compound & symmetry & functional & result \\
\hline
Na$_{2}$ZnSn$_{3}$ & Cm & r²SCAN & Zn 3d orbital occupancy per atom 10; occupied Zn 3d band center relative to the Fermi level -7.61 eV; Sn 5s orbital occupancy per atom 1.6; occupied Sn 5s band center relative to the Fermi level -7.47 eV; Sn 5p orbital occupancy per atom 3.1; occupied Sn 5p band center relative to the Fermi level -2.76 eV \\
K2Tl2CdCl6 & C2/m & r²SCAN+rVV10 & K 3p orbital occupancy per atom 6.0; VBM-referenced center of mass of the occupied K 3p partial DOS -11.83 eV; Tl 6s orbital occupancy per atom 1.9; VBM-referenced center of mass of the occupied Tl 6s partial DOS -3.06 eV; Tl 6p orbital occupancy per atom 0.8; Cd 4d orbital occupancy per atom 10 \\
BaCoTeO$_{6}$ & C2 & r²SCAN+U & Ba 5p orbital occupancy per atom 5.9; VBM-referenced center of mass of the occupied Ba 5p partial DOS -10.06 eV; Co 3d orbital occupancy per atom 6.9; VBM-referenced center of mass of the occupied Co 3d partial DOS -3.16 eV; Te 5s orbital occupancy per atom 0.7; VBM-referenced center of mass of the occupied Te 5s partial DOS -8.96 eV \\
RhSbS & P2$_{1}$3 & r²SCAN & S 3p orbital occupancy per atom 4.5; VBM-referenced center of mass of the occupied S 3p partial DOS -3.85 eV \\
Nb$_{2}$MoRu & P4/mmm & r²SCAN & Nb 4d orbital occupancy per atom 4.0; occupied Nb 4d band center relative to the Fermi level -2.89 eV; Mo 4d orbital occupancy per atom 5.3; occupied Mo 4d band center relative to the Fermi level -2.42 eV; Ru 4d orbital occupancy per atom 7.2; occupied Ru 4d band center relative to the Fermi level -3.23 eV \\
SrSn2Bi & P4/mmm & r²SCAN+rVV10 & Sn 5s orbital occupancy per atom 1.7; occupied Sn 5s band center relative to the Fermi level -6.88 eV; Sn 5p orbital occupancy per atom 2.6; occupied Sn 5p band center relative to the Fermi level -2.54 eV; Bi 6s orbital occupancy per atom 1.9; occupied Bi 6s band center relative to the Fermi level -10.98 eV \\
Pd$_{4}$GaSi & Pnma & r²SCAN & Pd 4d orbital occupancy per atom 9.3; occupied Pd 4d band center relative to the Fermi level -3.26 eV; Ga 4s orbital occupancy per atom 1.2; occupied Ga 4s band center relative to the Fermi level -6.88 eV; Ga 4p orbital occupancy per atom 2.1; occupied Ga 4p band center relative to the Fermi level -3.46 eV \\
Ra3P4 & Fdd2 & r²SCAN+rVV10 & P 3p orbital occupancy per atom 4.2; VBM-referenced center of mass of the occupied P 3p partial DOS -2.53 eV \\
RhInGa & Pnma & r²SCAN & Ga 4s orbital occupancy per atom 1.0; occupied Ga 4s band center relative to the Fermi level -6.85 eV; Ga 4p orbital occupancy per atom 2.1; occupied Ga 4p band center relative to the Fermi level -3.93 eV \\
Au$_{3}$Zn$_{8}$ & C2/m & r²SCAN & Au 5d orbital occupancy per atom 9.7; occupied Au 5d band center relative to the Fermi level -5.65 eV; Zn 3d orbital occupancy per atom 10; occupied Zn 3d band center relative to the Fermi level -8.12 eV \\
Li4FeCr3O8 & C2/m & r²SCAN+U & Fe 3d orbital occupancy per atom 5.7; VBM-referenced center of mass of the occupied Fe 3d partial DOS -6.16 eV; Cr 3d orbital occupancy per atom 4.1; VBM-referenced center of mass of the occupied Cr 3d partial DOS -2.28 eV; O 2p orbital occupancy per atom 5.1; VBM-referenced center of mass of the occupied O 2p partial DOS -3.47 eV \\
K$_{3}$CdB$_{5}$O$_{10}$ & P2$_{1}$/c & r²SCAN & K 3p orbital occupancy per atom 6.0; VBM-referenced center of mass of the occupied K 3p partial DOS -11.47 eV; Cd 4d orbital occupancy per atom 9.9; VBM-referenced center of mass of the occupied Cd 4d partial DOS -5.92 eV; B 2p orbital occupancy per atom 1.1; VBM-referenced center of mass of the occupied B 2p partial DOS -4.77 eV \\